Calculated properties

ordered Mo0.75W0.25Se0.5Te1.5, two-dimensional structure | r²SCAN (remark: doubtful: it includes the strain energy of another functional's geometry) | ΔE_mix vs. isostructural 2D W2SeTe3 and 2D Mo2SeTe3: -0.277 meV/atom
ordered Mo0.25W0.75Se0.5Te1.5, two-dimensional structure | r²SCAN (remark: doubtful: it includes the strain energy of another functional's geometry) | ΔE_mix vs. isostructural 2D W2SeTe3 and 2D Mo2SeTe3: 0.980 meV/atom
MoWSeTe3, sheet | GGA-PBEsol | ΔE_mix vs. isostructural 2D W2SeTe3 and 2D Mo2SeTe3: 3.086 meV/atom